Calculated properties

r2SCAN-D4//ωB97X-D3(BJ) run on dissociative electron capture by gaseous SiCl(NH2) to give Si(NH2) + Cl⁻ (remark: not checked against measurements) finished: thermochemical threshold Eth(0 K) = 0.90 eV
PBE0-D3(BJ)//ωB97X-D3(BJ) run on gas-phase dissociative ionization e⁻ + MoO2Cl(OMe) → MoO2Cl⁺ + OCH3 + 2 e⁻ (remark: not checked against measurements) finished: thermochemical threshold Eth(0 K) = 13.40 eV
B2GP-PLYP-D3(BJ)//ωB97X-D3(BJ) run on gas-phase ion-pair formation e⁻ + InPhCl2 → InCl2⁻ + Ph⁺ + e⁻ (remark: not checked against measurements) finished: thermochemical threshold Eth(0 K) = 8.00 eV
r2SCAN-D4//ωB97X-D3(BJ) run on electron-impact fragmentation of Fe(CO)2(NO)2 gas into the anion Fe(CO)(NO)2⁻ and the cation CO⁺ (remark: not checked against measurements) finished: thermochemical threshold Eth(0 K) = 13.82 eV
r2SCAN-D4//ωB97X-D3(BJ) run on dissociative electron capture by gaseous MoO2HCl to give MoO2Cl + H⁻ (remark: not checked against measurements) finished: thermochemical threshold Eth(0 K) = 2.29 eV
r2SCAN-D4//ωB97X-D3(BJ) run on dissociative electron capture by gaseous CuF(OH) to give Cu(OH) + F⁻ (remark: not checked against measurements; the double hybrid and the other functionals disagree) finished: thermochemical threshold Eth(0 K) = 1.06 eV
ωB97M-V//ωB97X-D3(BJ) run on gas-phase dissociative electron attachment e⁻ + CuCp(OH2) → Cu(OH2) + Cp⁻ (remark: not checked against measurements) finished: thermochemical threshold Eth(0 K) = 1.23 eV
B2GP-PLYP-D3(BJ)//ωB97X-D3(BJ) run on electron-attachment-induced CO loss from gas-phase MnH(CO)4 giving MnH(CO)3⁻ (remark: not checked against measurements; the double hybrid and the other functionals disagree) finished: thermochemical threshold Eth(0 K) = 1.24 eV
r2SCAN-D4//ωB97X-D3(BJ) run on gas-phase dissociative ionization e⁻ + NiCl2(OMe2) → NiCl2⁺ + Me2O + 2 e⁻ (remark: not checked against measurements; a ground state's spin is unsure) finished: thermochemical threshold Eth(0 K) = 12.18 eV
CCSD(T)//ωB97X-D3(BJ) run on gas-phase ion-pair formation e⁻ + GeH(vinyl) → Ge(vinyl)⁺ + H⁻ + e⁻ (remark: not checked against measurements) finished: thermochemical threshold Eth(0 K) = 9.10 eV
B2GP-PLYP-D3(BJ)//ωB97X-D3(BJ) run on reaction SnH2Br2(g) + e⁻ → SnH2Br⁻(g) + Br(g) (remark: not checked against measurements) finished: thermochemical threshold Eth(0 K) = 0.73 eV
B2GP-PLYP-D3(BJ)//ωB97X-D3(BJ) run on gas-phase dissociative ionization e⁻ + V(OiPr) → V + OiPr⁺ (rearranged) + 2 e⁻ (remark: not checked against measurements; a ground state's spin is unsure) finished: thermochemical threshold Eth(0 K) = 9.42 eV
CCSD(T)//ωB97X-D3(BJ) run on gas-phase dissociative electron attachment e⁻ + SiCl3(NHMe) → SiCl3 + NHMe⁻ (remark: not checked against measurements) finished: thermochemical threshold Eth(0 K) = 4.07 eV
r2SCAN-D4//ωB97X-D3(BJ) run on gas-phase dissociative ionization e⁻ + FeCpCl → FeCl⁺ + Cp + 2 e⁻ (remark: not checked against measurements) finished: thermochemical threshold Eth(0 K) = 11.77 eV
ωB97M-V//ωB97X-D3(BJ) run on gas-phase dissociative electron attachment e⁻ + SnH3(vinyl) → SnH2(vinyl)⁻ + H (remark: not checked against measurements) finished: thermochemical threshold Eth(0 K) = 1.32 eV
B2GP-PLYP-D3(BJ)//ωB97X-D3(BJ) run on gas-phase dissociative ionization e⁻ + SiH(OMe) → Si(OMe)⁺ + H + 2 e⁻ (remark: not checked against measurements) finished: thermochemical threshold Eth(0 K) = 9.23 eV
CCSD(T)//ωB97X-D3(BJ) run on dissociative electron attachment to gas-phase Ir(SiH3)(CO) forming SiH3⁻ and Ir(CO) (remark: not checked against measurements; includes a large, rough spin-orbit shift) finished: thermochemical threshold Eth(0 K) = 1.54 eV
r2SCAN-D4//ωB97X-D3(BJ) run on appearance of H⁺ from gaseous WHCl3 under electron impact (co-products: WCl3 + 2 e⁻) (remark: not checked against measurements) finished: thermochemical threshold Eth(0 K) = 16.48 eV
r2SCAN-D4//ωB97X-D3(BJ) run on gas-phase dissociative ionization e⁻ + Si(NHtBu) → Si⁺ + NHtBu + 2 e⁻ (remark: not checked against measurements) finished: thermochemical threshold Eth(0 K) = 12.37 eV
CCSD(T)//ωB97X-D3(BJ) run on gas-phase dissociative electron attachment e⁻ + Hf(NMe2)(OH)2 → Hf(NMe2)(OH)⁻ + OH (remark: not checked against measurements) finished: thermochemical threshold Eth(0 K) = 5.30 eV
CCSD(T)//ωB97X-D3(BJ) run on electron-impact fragmentation of TeH(CF3) gas into the cation Te(CF3)⁺ and the atomic anion H⁻ (remark: not checked against measurements) finished: thermochemical threshold Eth(0 K) = 11.24 eV
PBE0-D3(BJ)//ωB97X-D3(BJ) run on gas-phase dissociative ionization e⁻ + Hf(SMe)4 → Hf(SMe)3⁺ (rearranged) + SMe + 2 e⁻ (remark: not checked against measurements) finished: thermochemical threshold Eth(0 K) = 10.13 eV
r2SCAN-D4//ωB97X-D3(BJ) run on reaction MoOBr2(g) + e⁻ → MoOBr⁻(g) + Br(g) (remark: not checked against measurements; a ground state's spin is unsure) finished: thermochemical threshold Eth(0 K) = 2.58 eV
r2SCAN-D4//ωB97X-D3(BJ) run on gas-phase dissociative ionization e⁻ + AlH(NHMe) → AlH⁺ + NHMe + 2 e⁻ (remark: not checked against measurements) finished: thermochemical threshold Eth(0 K) = 10.91 eV
CCSD(T)//ωB97X-D3(BJ) run on the gas-phase ion-pair formation e⁻ + AlMe2(SiH3) → AlMe2⁺ + SiH3⁻ + e⁻ (remark: not checked against measurements) finished: thermochemical threshold Eth(0 K) = 7.83 eV
B2GP-PLYP-D3(BJ)//ωB97X-D3(BJ) run on dissociative electron capture by gaseous SeCl2 to give SeCl + Cl⁻ (remark: not checked against measurements) finished: thermochemical threshold Eth(0 K) = -1.12 eV
r2SCAN-D4//ωB97X-D3(BJ) run on gas-phase dissociative ionization e⁻ + SnMe3(dmae) → SnMe3⁺ + dmae + 2 e⁻, dmae: 2-dimethylaminoethoxo (remark: not checked against measurements) finished: thermochemical threshold Eth(0 K) = 9.57 eV
ωB97M-V//ωB97X-D3(BJ) run on appearance of H⁺ from gaseous TeHF under electron impact (co-products: TeF + 2 e⁻) (remark: not checked against measurements) finished: thermochemical threshold Eth(0 K) = 16.04 eV
CCSD(T)//ωB97X-D3(BJ) run on gas-phase dissociative electron attachment e⁻ + SnMeCl2 → SnMeCl + Cl⁻ (remark: not checked against measurements) finished: thermochemical threshold Eth(0 K) = -1.08 eV
PBE0-D3(BJ)//ωB97X-D3(BJ) run on dissociative electron attachment to gas-phase ZrO(OH) forming OH⁻ and ZrO (remark: not checked against measurements; a ground state's spin is unsure) finished: thermochemical threshold Eth(0 K) = 3.55 eV
PBE0-D3(BJ)//ωB97X-D3(BJ) run on the gas-phase dissociative ionization e⁻ + SiH3(nPr) → SiH2(nPr) + H⁺ + 2 e⁻ (remark: not checked against measurements) finished: thermochemical threshold Eth(0 K) = 17.36 eV
r2SCAN-D4//ωB97X-D3(BJ) run on electron-impact fragmentation of SbHBr gas into the cation SbH⁺ and the atomic anion Br⁻ (remark: not checked against measurements) finished: thermochemical threshold Eth(0 K) = 8.22 eV